Simulation summary

According to r2SCAN+rVV10 and r2SCAN, MgGa2Te2Se2 (P1) has a longitudinal piezoelectric e constant maximised over direction of 0.18 C m⁻², a largest longitudinal piezoelectric charge coefficient of 3.3 pC/N, a maximum shear piezoelectric charge constant of 6.5 pC/N, a magnitude of d_h of 0.6 pC/N, a maximum g_33 over all directions of 38.1 mV m/N and a largest electromechanical coupling k_t² of 0.5 %.
According to r2SCAN + spin-orbit coupling, InS (indium(II) sulfide) (R3m) has an undoped thermopower at 900 K with ∇T along a of -603 μV/K and a Seebeck tensor component S_cc at 900 K without doping of 29 μV/K.